Calculated properties

Calculations on ZrAu4 (space group Pnma) (r2SCAN structure, axes b < a < c) with LAK yield an average Fermi velocity of 5.47 ×10⁵ m/s.
Calculations on gaseous ScI2 (name: scandium diiodide) with ωB97M-V//ωB97X-D3(BJ) (remark: spin-contaminated; not a one-electron transition, so may not be a spectrum's first strong band) yield an E(anion, optimized) − E(anion, neutral geometry) of -0.02 eV.
Calculations on tetrakis(dimethylamido)hafnium adsorbed on a full inhibitor layer of butanoic acid (bound by nPrCOOH + NH2* → C4H7O2* + NH3; 4.3 per nm²), less one molecule per cell, on amorphous Si3N4 film surface with NH2 and NH site densities of 4.3 and 4.3 nm⁻², respectively (1.16 nm² supercell) with optB88-vdW//r²SCAN+rVV10 (remark: not checked against measurements; one patch of a glass that a learned potential made; the slab has a lower form) yield a non-dissociative adsorption energy (negative if bound) of -0.97 eV.
With r²SCAN+rVV10//rev-vdW-DF2, we obtain for the reaction Ru(cod)(CO)3* → Ru(cod)(CO)2* + CO* on Ru(0001) (cod: 1,5-cyclooctadiene) (remark: the same calculation in rev-vdW-DF2 missed its lab check; a ligand is bound by another atom than usual; the saddle is mainly another motion than the bond's breaking) an activation energy (Ea) relative to the adsorbed reactant state of 0.07 eV.